Simulation summary

amorphous InGaZnO4, In atom (with a share of the trapped electrons; neighbours O at 2.12, 2.14 and 2.17 Å; nearest metal Zn at 2.62 Å; 2.55 Å from the defect) at interstitial H (charge -1; as a hydroxyl; nearest metals In at 2.6 Å, Zn at 2.6 Å, Ga at 2.7 Å, Ga at 2.8 Å and In at 3.0 Å) / LAK on r²SCAN geometries (remark: such values missed their lab check, which had only other elements; a learned potential made the glass; metals trap two of the electrons, and in HSE06 such forms are almost never as stable as charge +1; includes a lasting rearrangement of the glass) / quadrupole coupling C_Q of ¹¹⁵In: -377 MHz / field-gradient asymmetry η: 0.43